Computed values

1. Co3Ga2SnGe [C2/c], no spin: DFT-r2SCAN unit-cell edge length a 5.802 Å, b-axis lattice constant 11.66 Å, cell length c 5.731 Å, mass density 8.697 g/cm³, mean nearest-neighbour distance 2.412 Å
2. IrRu₅ [Cmmm, no. 65]: DFT-PBEsol mean atomic volume 13.5 Å^3/atom
3. CrMoC₂ [P6̄m2, no. 187]: WC N(E) within ~0.2 eV of E_F 0.270 states/eV per atom, mean magnitude of the group velocity on the Fermi surface 4.212 10⁵ m/s
4. Zn₂In₃MnS₈ [R3̄m, no. 166]: DFT-PBEsol net magnetic moment μ 0.29 Bohr magnetons per atom
5. C52H46Se4 [P-1]: rVV10 mean atomic volume 11.1 Å^3/atom
6. MnFe₃Co₃ [Fmm2, no. 42]: DFT-r2SCAN unit-cell edge length a 2.856 Å, b-axis lattice constant 4.060 Å, cell length c 28.14 Å, mass density 8.126 g/cm³, mean nearest-neighbour distance 2.445 Å, smallest first-neighbour distance of cobalt 2.429 Å
7. C₂N₄O₄Te₃ [C2/c, no. 15]: r2SCAN+D3(BJ)-ATM mean atomic volume 17.7 Å^3/atom
8. CoPtNi3Al3 [Amm2]: DFT-PBEsol ΔE_f -0.52 eV per atom
9. BaCaMo₂O₈ [I4̄, no. 82]: DFT-r2SCAN median optical transition energy E_med 8.127 eV
10. La₂Rh₃Cd [R3̄m, no. 166]: r2SCAN+D3(BJ)-ATM ΔE_f -0.62 eV per atom
11. NpSO₅, 2D slab: HISS E_vac − E_VBM 9.04 eV
12. MgGa₂SiO₆ [R3, no. 146]: DFT-PBEsol E_onset (α = 10 μm⁻¹) 4.885 eV, optical reflectivity at a wavelength of 589 nm 11.01 %, refractive index at 589 nm 1.993, Im(ñ) at 589 nm 0.000, refractive index at 193 nm 2.246, Im(ñ) at 193 nm 0.451